Calculated properties

With rev-vdW-DF2, we obtain for SiH$_2$I adsorbed on Si-terminated NbSi$_2$(10$\bar{1}$2) precovered with 16.9 Nb per nm² (1.53 nm² surface supercell) (remark: an adsorbed state may be short-lived; the layer has a lower arrangement that the search missed; the layer is metastable) a smallest bond length between Si of the adsorbate and Nb of the surface of 2.58 angstrom, a smallest bond length between H of the adsorbate and Nb of the surface of 1.94 angstrom, a longest intra-adsorbate Si-H bond length of 1.67 angstrom and a r(Si–I) within the adsorbate of 2.51 angstrom.